{"formula": "elementary step Ir(CH₂CHCH₂)(CO)₃* + H* → Ir(CO)₃* + CH₃CHCH₂* on Ir(211)", "xc": "RPBE//rev-vdW-DF2", "remark": "a lower minimum lies just before the saddle; only an estimate, as no saddle converged", "transition-state energy relative to the separately adsorbed reactants [eV]": 0.34}
{"formula": "alpha-quartz SiO2", "sg": "P3221", "case": "Ga on Si's site next to interstitial H, net spin 1 μB at charge -1 and 0 μB at charge -2, in a metastable form at charge -1", "xc": "HISS", "remark": "one charge is never the lowest (negative U); the pair isn't bound at some charges", "mass-weighted displacement ΔQ between charge states -1 and -2 [amu^½ Å]": 4.43, "maximum atomic displacement between charge states -1 and -2 [Å]": 0.68}
{"formula": "gas-phase dissociation FeCp(NH2) → FeCp + NH2", "xc": "PBE0-D3(BJ)//ωB97X-D3(BJ)", "remark": "not checked against measurements; a ground state's spin is unsure", "bond dissociation energy D_0 [eV]": 3.53}
{"formula": "an S vacancy near the interface of amorphous SiO2 on monolayer MoS2", "case": "1.5 Å into the monolayer MoS2 from interface 1, total charge 0, reaction: the S vacancy + H2 → 2 H on its cations", "xc": "r2SCAN+rVV10", "remark": "one path at one site in one model; not checked against measurements", "E_IS relative to neutral site + H₂(g) [eV]": -0.10, "E_FS − E(site⁰) − E(H₂, gas) [eV]": -0.27}
{"formula": "the gas-phase dissociative ionization e⁻ + BCl(PH3) → BCl⁺ + PH3 + 2 e⁻", "xc": "PBE0-D3(BJ)//ωB97X-D3(BJ)", "remark": "not checked against measurements; a ground state's spin is unsure; the neutral has a lower form", "minimum energy thermochemically required for the reaction at 0 K [eV]": 9.81}
{"formula": "P21/c HfO₂ with 9.38% of the cations replaced by Ga and 9.38% by P", "case": "σ = 0, single SQS configuration, Hf₂₆Ga₃P₃O₆₄", "xc": "r2SCAN+rVV10", "average Bader charge of Ga [e]": 2.01, "average Bader charge of Hf [e]": 2.72, "average Bader charge of P [e]": 3.87, "average Bader charge of O [e]": -1.38}
{"formula": "Ru", "sg": "Fm3̄m", "case": "Ca_Ru at the (111) intrinsic stacking fault", "xc": "RPBE on rescaled r2SCAN geometries (VASP)", "remark": "not checked against measurements; the reference site may not be converged", "segregation energy at the site closest to the fault plane (negative = bound) [eV]": 0.822, "E_seg at the most stable site near the fault, negative for binding [eV]": -0.121}
{"formula": "gaseous Zr(NH2)3", "case": "name: triamidozirconium", "xc": "PBE0-D3(BJ)//ωB97X-D3(BJ)", "remark": "not checked against measurements", "vertical IP [eV]": 5.81, "adiabatic ionisation energy [eV]": 5.72, "AEA [eV]": 0.03, "vertical electron detachment energy of the anion [eV]": 0.23}
{"formula": "OH⁻-induced splitting of Ga(OH)₂(H₂O)-PH₂ (GaP model cluster) at its Ga–P bond under aqueous conditions", "case": "2 further explicit waters, etchant at 1 mol/L, an alternative to the lowest path found, hydrolysis", "xc": "ωB97M-V/C-PCM//B3LYP-D4", "remark": "this method missed its lab check; the metal has fewer neighbors than in many solids, so may react far more easily than its film; the metal may hold too few waters; ωB97M-V's barriers on metals are below measured ones", "effective activation Gibbs energy at 25 °C (maximum rise above the lowest preceding minimum, reactants included) [kJ/mol]": 118.4}
{"formula": "bilayer of a-Al₂O₃ on top of a-InGaZnO₄", "case": "Ga vacancy with added 2 H (charge -1; 2.0 Å into the amorphous InGaZnO4 from the interface; nearest its centre are H at 1.0 Å, H at 1.1 Å and O at 1.6 Å) in a stack", "xc": "PBEsol on HSE06 geometries", "remark": "atoms' shifts narrowly missed their lab check; one small model of the interface; includes a wider rearrangement of the stack; a lower structure may be missing", "defect-induced initial-state O 1s CLS of a single atom at 3.3 Å from the centre of the defect [eV]": -0.20, "defect-induced initial-state Zn 2p CLS of a single atom at 3.4 Å from the centre of the defect [eV]": -0.24, "defect-induced initial-state O 1s binding-energy shift for one atom 3.4 Å from the defect center (lower-valued of 2 site types at that distance) [eV]": -0.45, "defect-induced chemical shift of the oxygen 1s binding energy (initial state, one atom, higher-valued of 2 environments at 3.4 Å from the defect centre) [eV]": -0.27, "defect-induced initial-state Zn 2p CLS of a single atom at 3.6 Å from the centre of the defect [eV]": 0.01, "defect-induced initial-state In 3d CLS of a single atom at 3.6 Å from the centre of the defect [eV]": -0.43}
{"formula": "hydroxylated m-ZrO₂(1̄11) slab with 4.5 bridge-bonded OH per nm² of surface", "case": "C atom (in C7H12NOZr; bonded to 3 H and N; one of 2 alike) of the adsorbed product of the step O-Zr(C5H5)(NMe2)2* + H2O → O-Zr(C5H5)(NMe2)(OH)* + HNMe2 (earlier: ZrCp(NMe2)3 binds at O-H and loses NMe2 as HNMe2), adsorbate coverage of 0.75 per nm²", "xc": "PBEsol ΔSCF on r2SCAN+rVV10 geometries", "remark": "not checked against measurements; the product may have lower forms", "ΔBE(C 1s) relative to C bound to 3 H and N in CpZr(NMe2)3 vapor [eV]": -0.89}
{"formula": "gas-phase ion-pair formation e⁻ + Ru(MeCp)H → Ru(MeCp)⁺ + H⁻ + e⁻", "xc": "B2GP-PLYP-D3(BJ)//ωB97X-D3(BJ)", "remark": "not checked against measurements", "minimum energy thermochemically required for the reaction at 0 K [eV]": 8.12}